compound  symmetry  case  method  result
CdBeS2  I-42d  (110) slab, S termination above CdBe  r²SCAN  vertical relaxation of surface sulfur (negative towards the centre of the slab) 0.08 angstrom
theta-CuGa2  -  (001) slab, Ga termination above Cu  r²SCAN  vertical relaxation of surface gallium (negative towards the centre of the slab) 0.17 angstrom